Within HSE06 ΔSCF on r2SCAN geometries, an In atom (neighbours O at 2.14, 2.20, 2.21, 2.29 and 2.34 Å; H at 1.81 Å; nearest metal Zn at 2.96 Å; 1.81 Å from the defect) at interstitial H (charge -1; as H on metal; nearest metals In at 1.8 Å, In at 2.3 Å, In at 2.4 Å, Zn at 2.7 Å and In at 3.4 Å) in amorphous In-Ga-Zn oxide (In:Ga:Zn = 5:1:3) (remark: not checked against measurements; a learned potential made the glass; usually not the lowest form at this charge; includes a lasting rearrangement of the glass; without the cell's charged background, about 0.2 eV higher per unit of positive charge) is found to have a core-level In 3d binding-energy shift (relative to its element's mean in the defect-free film) of -0.09 eV.
Within HISS + one-dimensional multiphonon theory with HSE06 coupling, Nb on Ga's site in wurtzite GaN in P63mc (net spin 0 μB at charge +2 and 1 μB at charge +1) (remark: from an extrapolated curve; other routes probably dominate; such values missed their lab check badly, and real capture can be far faster) is found to have a direct multiphonon capture cross-section at 300 K (electron capture at charge +2) of 7.1e-19 cm².
Within CCSD(T)//ωB97X-D3(BJ), electron-impact dissociative attachment of GaCl(NH2) gas forming Ga(NH2) and Cl⁻ (remark: not checked against measurements) is found to have a thermochemical threshold energy at 0 K of -1.15 eV.
Within ωB97M-V/C-PCM//B3LYP-D4, aqueous Ge-H bond hydrolysis in GeH(GeH3)F-H (a Ge model cluster) (associative mechanism, in pure water, 3 extra water molecules treated explicitly) (remark: this method missed its lab check; ωB97M-V's barriers for Ge and SiGe are far above those from measured etch rates) is found to have a Gibbs energy barrier at 25 °C (largest rise from the reactants or any minimum reached first) of 150.0 kJ/mol and a log10 of the Eyring rate per bond in s⁻¹ (25 °C, in pure water) of -13.5.